DFT results

* fluorite ZrO2, P = 6 GPa: r2SCAN+rVV10 electron effective mass m* 0.81 m₀
* Sn2GeTe3S2Se (space group P3m1): r2SCAN+rVV10 DOS at the Fermi level 0.391 states/eV per atom
* A15 Nb3Sn: DFT-LDA density of electronic states g(E) within roughly 0.2 eV on either side of the Fermi level 1.537 states/eV per atom
* ZrPtS2Se2, sheet, +0.75% biaxial strain in its plane: GFN1-xTB (tight binding) (remark: doubtful: this method may have relaxed the cell to another structure than the given one) calculated band gap 0.55 eV
* Ag5NiSn2 (space group Pmm2), -2% [100] uniaxial strain: DFT-LDA a-axis length 4.474 Å, cell parameter along the b axis 5.746 Å, c lattice constant 5.152 Å, crystal density 10.47 g cm⁻³, nearest-neighbor distance averaged over all atoms 2.750 Å, shortest bond length from Ni to its first coordination sphere 2.650 Å
* MoSn (space group P213): DFT (PBEsol) density of electronic states g(E) within roughly 0.2 eV on either side of the Fermi level 0.948 states/eV per atom
* BaCaHf2O6 (space group Pmm2): revPBE calculated band gap 3.68 eV
* ordered Sn0.5Si4.5C (space group P3), under biaxial strain of +1% in the (0001) plane: HSE06@PBE calculated band gap 1.15 eV